formula  case  theory  remark  κL reduction at 300 K [%]  additional thermal resistivity at 300 K [m K/kW]
monoclinic HfO2  nitrogen-on-oxygen substitution (N_O), threefold-coordinated O site, -1 charge state, free-carrier scattering neglected, defect concentration 1×10²⁰ cm⁻³, directionally averaged  r2SCAN + T-matrix and Boltzmann transport  this method missed its lab check on dopants that give free carriers; the defect's scattering is probably a little low; the host's anharmonic force constants fit less well than usual  2.7  2.1
InP  V_P, 1×10²⁰ cm⁻³ of defects in the +1 charge state, neglecting phonon-carrier scattering  PBEsol (partly with r2SCAN force constants) + T-matrix and Boltzmann transport  the same calculation in r2SCAN missed its lab check on dopants that give free carriers; the defect's scattering is probably a little low; a lower structure may have been missed; this charge state may not be the stable one; rough, as an atom is too loosely held to be harmonic  78  71
Si  magnesium at a substitutional site (Mg_Si), 1×10²⁰ cm⁻³ of defects in the -2 charge state, neglecting phonon-carrier scattering  PBEsol (partly with r2SCAN force constants) + T-matrix and Boltzmann transport  the same calculation in r2SCAN missed its lab check on dopants that give free carriers  47  6.7
ZnO  erbium-on-zinc substitution (Er_Zn), direction-averaged, q = +1, n_def = 1e20 cm⁻³, carrier-phonon scattering not included  r2SCAN + T-matrix and Boltzmann transport  this method missed its lab check on dopants that give free carriers; the defect's scattering is probably a little low  45  17